Computed values

orthorhombic (Pca2_1) Hf0.5Zr0.5O2(001) ferroelectric capacitor with Hf-terminated HfN(111) electrodes at zero bias, 8 cation planes thick, ordered alloy, rock-salt HfN strained to fit the film, abrupt single-domain model, polarization counted from cubic fluorite, polarized from bottom to top, with one O moved from the film's outermost layer into the electrode at the top interface, one per 79 Å², neutral cell, planes counted from the interface that the polarization points away from / r²SCAN+rVV10 (remark: not checked against measurements; the electrode is strained by up to 5.3%; the film became distorted at an interface) / band shift due to the defect at cation plane 1, relative to EF 0.00 eV / band shift due to the defect at cation plane 2, relative to EF 0.00 eV / band shift due to the defect at cation plane 3, relative to EF 0.01 eV / band shift due to the defect at cation plane 4, relative to EF 0.03 eV / band shift due to the defect at cation plane 5, relative to EF 0.05 eV / band shift due to the defect at cation plane 6, relative to EF 0.07 eV
short-circuited Al(111)/wurtzite Al0.67Sc0.33N(0001)/Al(111) capacitor, 8 cation planes thick, ordered alloy with zigzag chains of the rarer cation, fcc Al strained to fit the film, abrupt single-domain model, polarized from bottom to top, with one N moved from the film's outermost layer into the electrode at the top interface, one per 55 Å², neutral cell, planes counted from the interface that the polarization points away from / r²SCAN+rVV10 (remark: not checked against measurements; an electrode reconstructed) / band shift due to the defect at cation plane 1, relative to EF -0.04 eV / band shift due to the defect at cation plane 2, relative to EF -0.06 eV / band shift due to the defect at cation plane 3, relative to EF -0.09 eV / band shift due to the defect at cation plane 4, relative to EF -0.12 eV / band shift due to the defect at cation plane 5, relative to EF -0.16 eV / band shift due to the defect at cation plane 6, relative to EF -0.18 eV